Calculated properties

Task: estimate the HISS result for extra H atom at an interstitial site near the amorphous Al$_2$O$_3$/amorphous InGa$_3$Zn$_2$O$_8$ interface (depth of 0.6 Å in amorphous InGa$_3$Zn$_2$O$_8$ from interface 1, 1 O neighbor(s) in charge state +1, 1 Zn neighbor(s) in charge state -1) (remark: one site in one model; shallow levels aren't counted; its depth differs with its charge).
Answer: stable charge across the gap of amorphous InGa3Zn2O8 1 e

Task: estimate the rev-vdW-DF2 result for SiHCH$_3$ on Si-terminated h-MoSi$_2$(10$\bar{1}$1) (remark: this method missed its lab check).
Answer: formation energy (against CH4(g), SiH4(g) and H2(g)) -0.69 eV

Task: estimate the rev-vdW-DF2 result for bilayer α-In$_2$Se$_3$ with oppositely polarized layers (tetrahedral sides outward) in AbBcA BaCcB registry (biaxially strained by +2%, stacking written from the bottom layer up, anion sites capitalized) (remark: not checked against measurements; sensitive to the choice of valence shells).
Answer: interlayer spacing between the facing atomic planes 2.874 Å

Task: estimate the r²SCAN+rVV10 result for WSe$_2$ (space group P6$_3$/mmc, No. 194) (2H polytype, [0001] uniaxial tension, all other stress components zero).
Answer: distance between the W-Se neighbours that the load stretches most (at 9.4% tensile strain) 2.533 Å